compound; symmetry; system; functional; density of states N(E) averaged over approximately EF ± 0.2 eV [states/eV per atom]
Ru2PtAl3; Cmmm; at 1.5 GPa; HSE06; 0.153